First-principles data

| Compound | Space group | System | Theory | Result |
|---|---|---|---|---|
| Nb4Ru | C2/m | (1 0 0) slab, film 12.9 angstroms in thickness | PBEsol | work function Φ 3.6 eV |
| In2MnTeO8 | Cmmm | Cd substitutional on In, sublattice concentration 1/4 | r2SCAN | total spin magnetic moment of the cell 5 μB; maximum site-projected spin moment 2.629 μB |